First-principles data

Task: estimate the RPBE result for bulk diffusion of Mg in Cu (remark: the same calculation in r2SCAN missed its lab check).
Answer: migration energy of the Mg–vacancy pair on Cu sites 0.66 eV